Computed values

formula	system	theory	remark	segregation energy per In atom from the film center, negative if favored [eV per In]
a free-standing (100) film of 6 cation layers cut from polar orthorhombic (Pca21) ZrO2	polar axis c, 1×2 cell, bare, doped with 2 In for Zr and 1 O vacancy per 51 Å² cell, dopants in the second cation layer	LDA on r2SCAN+rVV10 geometries	the same calculation in r2SCAN+rVV10 missed its lab check; the doped film is only metastable with the dopants in the middle; includes a rearrangement of a face with the dopants in the middle	-0.227